Calculations on Mn₈O in Fm-3m, cubic with r²SCAN (remark: doubtful: the cell isn't fully relaxed) yield a formation energy of -0.12 eV per atom.
Calculations on Mg₄Pt₂Ag in R-3m, rhombohedral with HSE06 (remark: doubtful: it includes the strain energy of another functional's geometry) yield a formation energy of -0.68 eV per atom.
Calculations on PbAs in C2/m with rev-vdW-DF2 yield a formation energy of 0.07 eV per atom.
Calculations on CdAl2Te4 in P-42m with mBEEF yield a formation energy of -0.57 eV per atom.